Computed values

With r2SCAN with HSE06 band edges, we obtain for a B dopant on a N site (B_N) in alpha-Si3N4 (site 2a, first coordination shell 3 × Si, average site–Si distance 1.73 Å) (remark: the host's gap may be too narrow) a transition level above valence band (+1/0) of 0.75 eV, a transition level below conduction band (+1/0) of 5.38 eV, a transition level above valence band (0/-1) of 3.92 eV, a transition level below conduction band (0/-1) of 2.21 eV, a transition level above valence band (-1/-2) of 5.03 eV and a transition level below conduction band (-1/-2) of 1.10 eV.

Calculations on an isolated Rh⁰–Hf⁰ atom pair (for the lowest state found, signed by the polarity of the hafnium end) with scalar-relativistic r2SCAN yield a dipole moment (0.35 Å apart) of 2.61 D, a dipole moment (0.4 Å apart) of 2.00 D, a dipole moment (0.45 Å apart) of -1.73 D, a dipole moment (0.5 Å apart) of 1.52 D, a dipole moment (0.6 Å apart) of 0.97 D and a dipole moment (0.7 Å apart) of 3.29 D.

Calculations on the gas-phase reaction PH → P + H with CCSD(T)//PBE0-D3(BJ) yield a bond dissociation enthalpy at 298 K of 292.0 kJ/mol.

Calculations on a C atom (in a molecule with no bond to the surface; bonded to 3 H and C; 0.5 Å below the adsorbate-free surface's top heavy atom) of intact adsorbed GaEt3 on a-SiO2 with OH coverage of 4.1 nm⁻² (coverage = 0.69/nm2) with HSE06 ΔSCF on r2SCAN+rVV10 geometries (remark: its lab check passed, but had no case like this; one small patch, and a learned potential made the glass; the surface is metastable, as it has a lower form) yield a core-level C 1s binding energy (from the vacuum level of the adsorbate-free surface, calibrated to one measured line) of 289.89 eV.

With DFT-HSE06, we obtain for a Sb dopant on a S site (Sb_S) in sphalerite (ZnS) (remark: not checked against measurements) a lowest stable charge of -1 e.

With LAK ΔSCF on r2SCAN geometries, we obtain for an In atom (neighbours O at 2.10, 2.12, 2.13, 2.13 and 2.17 Å; nearest metal Zn at 2.94 Å; 2.32 Å from the defect) at an O vacancy (charge +2; the missing O was bonded to 2 In, 1 Ga and 1 Zn; nearest metals In at 2.3 Å, In at 2.3 Å, Zn at 2.5 Å, Ga at 2.9 Å and In at 3.3 Å) in amorphous In-Ga-Zn oxide (In:Ga:Zn = 5:1:3) (remark: not checked against measurements; a learned potential made the glass; the structure isn't a minimum in HSE06; includes a lasting rearrangement of the glass; without the cell's charged background, about 0.2 eV higher per unit of positive charge) a core-level In 3d binding-energy shift (relative to its element's mean in the defect-free film) of 0.29 eV.

Calculations on the Al5W(10-10) surface (#182) (outer planes as cut: Al3W/Al4/Al3W/Al2 at depths of 0.0/1.4/2.9/4.2 Å) with rev-vdW-DF2 (remark: not checked against measurements) yield a work function of 4.29 eV.

With r2SCAN+rVV10, we obtain for CaTiO3 (perovskite, 8 f.u. cell, 1 Zr in place of Ti) (under stress-free conditions) (remark: not checked against measurements) an energy relative to 0.875 perovskite CaTiO3 + 0.125 perovskite CaZrO3 of 43.6 meV per formula unit.